- reaction Ru(tmm)(CO)3(g) + 2 N2H4(g) → Ru(s) + 2 C2H4(g) + 3 CO(g) + 3 H2(g) + 2 N2(g), tmm: trimethylenemethane: ωB97M-V with measured sublimation enthalpies (remark: this method missed its lab check) change in enthalpy on reaction, ΔH, at 298 K -0.36 eV
- the reaction MoCp(CO)2(NO)(g) + 17/18 O3(g) → Mo(s) + 5/6 CpH(g) + 2 CO2(g) + 5/6 CO(g) + NO(g): ωB97M(2) with measured sublimation enthalpies (remark: the same calculation in ωB97M-V missed its lab check) change in enthalpy on reaction, ΔH, at 298 K -6.06 eV
- reaction Ni(acac)2(g) + 2 SiH3Cl(g) → NiSi2(s) + 2 CH3C(O)CHCCH2(g) + H2(g) + 2 HCl(g) + 2 H2O(g), acac: acetylacetonate: ωB97M-V with measured sublimation enthalpies and rev-vdW-DF2's formation energy of the solid (remark: this method missed its lab check) change in enthalpy on reaction, ΔH, at 298 K 3.08 eV
- reaction Rh(CH2CHCH2)3(g) + 3/2 H2(g) → Rh(s) + 3 CH3CHCH2(g): CCSD(T) with measured sublimation enthalpies change in enthalpy on reaction, ΔH, at 298 K -1.95 eV
- reaction 3 RhCp(CO)2(g) + 4 SiH4(g) → Rh3Si4(s) + 3 CpH(g) + 6 CO(g) + 13/2 H2(g): ωB97M-V with measured sublimation enthalpies and rev-vdW-DF2's formation energy of the solid (remark: this method missed its lab check) change in enthalpy on reaction, ΔH, at 298 K -4.69 eV
- reaction 8 Al(C2H5)3(g) + RuCl2(CO)3(g) → RuAl6(s) + 2 AlCl(g) + 12 C2H4(g) + 12 C2H6(g) + 3 CO(g): ωB97M(2) with measured sublimation enthalpies and rev-vdW-DF2's formation energy of the solid (remark: the same calculation in ωB97M-V missed its lab check) change in enthalpy on reaction, ΔH, at 298 K 1.86 eV
- the reaction TiCpCl3(g) + 3/2 [AlI3]2(g) + 9/2 H2(g) → TiAl(s) + AlCp(g) + AlCl3(g) + 9 HI(g): CCSD(T) with measured sublimation enthalpies and rev-vdW-DF2's formation energy of the solid change in enthalpy on reaction, ΔH, at 298 K 11.47 eV
- reaction Ti(CH3CH(CH3)O)4(g) + 3 AlH3(N(CH3)3)(g) → Al3Ti(s) + 3 N(CH3)3(g) + 4 CH3C(CH3)O(g) + 13/2 H2(g): ωB97M(2) with measured sublimation enthalpies and rev-vdW-DF2's formation energy of the solid (remark: the same calculation in ωB97M-V missed its lab check) change in enthalpy on reaction, ΔH, at 298 K 5.36 eV
- the reaction Co(CO)4(g) + SiH2I2(g) → CoSi(s) + 4 CO(g) + 2 HI(g): ωB97M(2) with measured sublimation enthalpies and rev-vdW-DF2's formation energy of the solid (remark: the same calculation in ωB97M-V missed its lab check) change in enthalpy on reaction, ΔH, at 298 K 2.88 eV
- the reaction 9 Cu(P(CH3)3)Cp(g) + 13 Al(CH3)3(g) → Cu9Al4(s) + 9 AlCp(g) + 9 P(CH3)3(g) + 39 CH3(g): ωB97M-V with measured sublimation enthalpies and rev-vdW-DF2's formation energy of the solid (remark: this method missed its lab check) change in enthalpy on reaction, ΔH, at 298 K 69.10 eV
- reaction of Mo(C₆H₆)₂(g) with Si₂H₆(g) to give MoSi₂(s), 2 C₆H₆(g) and 3 H₂(g): ωB97M(2) with measured sublimation enthalpies and rev-vdW-DF2's formation energy of the solid (remark: the same calculation in ωB97M-V missed its lab check) change in enthalpy on reaction, ΔH, at 298 K -3.27 eV
- reaction TaBr5(g) + 13/4 SiHCl3(g) + 13/4 H2(g) → TaSi2(s) + 5/4 SiBr4(g) + 39/4 HCl(g): ωB97M-V with measured sublimation enthalpies and rev-vdW-DF2's formation energy of the solid (remark: this method missed its lab check) change in enthalpy on reaction, ΔH, at 298 K 5.57 eV